Simulation summary

Compound & Symmetry & Case & Theory & Remark & Result \\
\hline
c-silicon & - & $\mathrm{V_{Si}}$–$\mathrm{F_{i}}$ complex, N↑ − N↓ equivalent to 0 μB at q = +1 and 1 μB at q = 0 & DFT (r2SCAN) & such energies were too low in their lab check & vertical emission energy for radiative electron capture at charge state +1 0.52 eV; optical ionization energy (vertical) for electron detrapping from charge 0 0.74 eV; vertical optical ionization energy, hole to the valence band, initial charge state +1 0.25 eV \\
monoclinic hafnium dioxide & - & $\mathrm{Mn_{Hf}}$ center, N↑ − N↓ equivalent to 4 μB at q = -1 and 5 μB at q = -2 & DFT (r2SCAN) & the host also self-traps holes; such energies were too low in their lab check & vertical luminescence energy for valence-band hole capture, initial defect charge -2 1.22 eV; vertical optical ionization energy, hole to the valence band, initial charge state -1 3.83 eV \\
diamond-cubic germanium & - & $\mathrm{C_{Ge}}$–$\mathrm{H_{i}}$ complex, spin-polarized, total moment 1 μB at charge state 0 and 0 μB at charge state -1, not the lowest-energy structure but a metastable one at charge state 0 & hybrid DFT (HSE06) & it has rearranged away from the named sites; such energies were too low in their lab check & vertical emission energy for radiative electron capture at charge state 0 0.34 eV; vertical optical ionization energy, hole to the valence band, initial charge state 0 0.45 eV \\
wurtzite gallium(III) nitride & - & $\mathrm{Sb_{N}}$ center, N↑ − N↓ equivalent to 1 μB at q = +3 and 2 μB at q = +2 & DD-r2SCAN & the spin is unsure; such values missed their lab check & vertical emission energy for radiative electron capture at charge state +3 1.34 eV; vertical optical ionization energy, hole to the valence band, initial charge state +3 2.35 eV \\
ZB gallium(III) arsenide & - & $\mathrm{Cr_{Ga}}$ center, N↑ − N↓ equivalent to 2 μB at q = +1 and 3 μB at q = 0 & HISS & may be a broken-symmetry spin state; such values missed their lab check & vertical emission energy for radiative electron capture at charge state +1 1.55 eV; vertical optical ionization energy, hole to the valence band, initial charge state +1 0.17 eV \\
low quartz (silicon dioxide) & - & $\mathrm{Zn_{Si}}$ center, N↑ − N↓ equivalent to 1 μB at q = -1 and 0 μB at q = -2 & HISS & such values missed their lab check & vertical emission energy for radiative electron capture at charge state -1 3.39 eV; optical ionization energy (vertical) for electron detrapping from charge -2 6.29 eV; vertical luminescence energy for valence-band hole capture, initial defect charge -2 2.68 eV; vertical optical ionization energy, hole to the valence band, initial charge state -1 5.58 eV \\
zincblende SiGe & F-43m & $\mathrm{Co_{i}}$ center, chemically ordered alloy, total spin moment of 2 μ_B in the +1 charge state and 3 μ_B in the 0 charge state & hybrid DFT (HSE06) & such energies were too low in their lab check & vertical emission energy for radiative electron capture at charge state +1 0.07 eV; optical ionization energy (vertical) for electron detrapping from charge 0 0.09 eV; vertical luminescence energy for valence-band hole capture, initial defect charge 0 1.00 eV; vertical optical ionization energy, hole to the valence band, initial charge state +1 1.02 eV \\
IGZO (InGaZnO$_4$) & P2/m & $\mathrm{Ir_{Ga}}$ center, cation-ordered cell, M = 1 μB at charge +3, M = 0 μB at charge +2 & DD-r2SCAN & such values missed their lab check & vertical emission energy for radiative electron capture at charge state +3 2.65 eV; vertical optical ionization energy, hole to the valence band, initial charge state +3 1.43 eV \\